First-principles data

crystal; symmetry; system; method; linear-elastic shear modulus [GPa]
Mo3Al; Pm-3n; Cr3Si-type structure, in shear on (001) along [010], other stresses relaxed; r²SCAN; 112
hexagonal titanium diboride (TiB2); #191; AlB2-type, (10-10)[-12-10] shear, other stress components relaxed; r²SCAN; 306
TiAl3; I4/mmm; D022 structure, in shear on (001) along [010], other stresses relaxed; r²SCAN; 105
hexagonal pentatitanium trisilicide (Ti5Si3); #193; Mn5Si3-type, (01-10)[0001] shear, other stress components relaxed; r²SCAN; 102
tetragonal titanium aluminide (TiAl); #123; L1₀ structure, shear on the (111) plane in the [11-2] direction, all other stress components relaxed; r²SCAN; 58
hexagonal ruthenium (Ru); #194; pure shear stress on the (11-22) plane in the [-1-123] direction; r²SCAN; 220